Calculated properties

Formula & Symmetry & Case & Theory & Remark & d$_{min}$(Ca–P), q = -1 [Å] & Δr(Ca) from the lattice site, q = -1 [Å] \\
\hline
tetragonal InAlP$_2$ & No. 115 & Ca substitutional on Al & DFT-HSE06 & this charge state isn't settled & 2.70 & 0.02 \\